Calculated properties

At the ωB97M-V/SMD//B3LYP-D4 with no outer waters level, aqueous [SnF(OH)3(H2O)2] (octahedral, singlet) shows a Sn–F Wiberg bond index of 0.47, a smallest Sn–O(hydroxide) Wiberg bond index (WBI) of 0.61, a greatest Wiberg bond index from Sn to a hydroxido ligand of 0.62, a smallest Wiberg bond order among the Sn–OH2 bonds of 0.27 and a maximum Sn–OH₂ Wiberg bond index of 0.28.
According to ωB97M-V/SMD//B3LYP-D4 with no outer waters, [SnF(OH)$_{5}$]²⁻(aq) (oct., spin mult. 1) has a Sn–F Wiberg bond index of 0.39, a smallest Sn–O(hydroxide) Wiberg bond index (WBI) of 0.50 and a greatest Wiberg bond index from Sn to a hydroxido ligand of 0.52.